* In-Zn-O in the amorphous phase (In:Zn at. ratio 5:1), In atom (with a share of the trapped electrons; neighbours O at 2.13, 2.19 and 2.36 Å; nearest metal Zn at 2.66 Å; 3.1 Å from the defect) at interstitial H (charge -1; as a hydroxyl; nearest metals Zn at 2.3 Å, Zn at 2.6 Å, In at 2.7 Å, In at 2.7 Å and In at 3.0 Å): HSE06 on r2SCAN geometries (remark: such values missed their lab check, which had only other elements; a learned potential made the glass; it may ionize in a larger cell; metals trap two of the electrons, and in HSE06 such forms are almost never as stable as charge +1; includes a lasting rearrangement of the glass) ¹¹⁵In NQCC (C_Q) -379 MHz, quadrupolar asymmetry 0.73
* amorphous In-Ga-Zn oxide (In:Ga:Zn = 3:2:1), In atom (bonded to 5 O; 3.88 Å from the defect) at an O vacancy (charge 0; the missing O was bonded to 4 In; nearest metals In at 1.7 Å, In at 2.1 Å, In at 2.1 Å, In at 2.3 Å and Ga at 3.3 Å): r2SCAN meta-GGA (remark: such values missed their lab check, which had only other elements; a learned potential made the glass) ¹¹⁵In NQCC (C_Q) 263 MHz, quadrupolar asymmetry 0.56
* amorphous In-Ga oxide (In:Ga = 2:1), In atom (bonded to 5 O at 2.10 to 2.24 Å), defect-free, quenched sample 8: r2SCAN with semicore states (remark: such values missed their lab check, which had only other elements; a learned potential made the glass) ¹¹⁵In NQCC (C_Q) 302 MHz
* In-Zn-O in the amorphous phase (In:Zn at. ratio 2:1), In atom (bonded to 4 O; 3.63 Å from the defect) at an O vacancy holding one H (charge -1; as H on metal; the missing O was bonded to 4 In; nearest metals In at 1.7 Å, In at 2.4 Å, In at 2.5 Å, In at 2.5 Å and Zn at 2.8 Å): r2SCAN meta-GGA (remark: such values missed their lab check, which had only other elements; a learned potential made the glass; it may ionize in a larger cell; metals trap two of the electrons, and in HSE06 such forms are almost never as stable as charge +1; includes a lasting rearrangement of the glass) ¹¹⁵In NQCC (C_Q) 301 MHz, quadrupolar asymmetry 0.35
* amorphous In2O3, In atom (neighbours O at 2.16, 2.20, 2.20, 2.20 and 2.21 Å; H at 1.90 Å; nearest metal In at 3.10 Å; 1.9 Å from the defect) at an O vacancy holding one H (charge +1; as H on metal; the missing O was bonded to 4 In; nearest metals In at 2.0 Å, In at 2.1 Å, In at 2.2 Å, In at 2.9 Å and In at 3.5 Å): r2SCAN meta-GGA (remark: such values missed their lab check, which had only other elements; a learned potential made the glass) ¹¹⁵In NQCC (C_Q) 88 MHz, quadrupolar asymmetry 0.36